Computed values

formula; symmetry; system; theory; remark; result
Hf₂TiS₂Se₄; P-3m1; -; LDA; doubtful: the average over energy may be far from the value at the Fermi level itself, and can even change the other way; DOS within ~0.4 eV of EF 0.255 states/eV per atom
FeCu2Al4; R-3m; (11-20) surface, 10.2 Å film; r2SCAN; -; WF 4.61 eV
(10-10) HfCoAl surface; P-62m; film 17.7 angstroms in thickness; PBEsol; -; theoretical bandgap energy 0.00 eV
Cu7Al6; R-3m; (10-11) surface, 4.1 Å film; r2SCAN+D3(BJ); -; DOS within ~0.2 eV of EF 0.448 states/eV per atom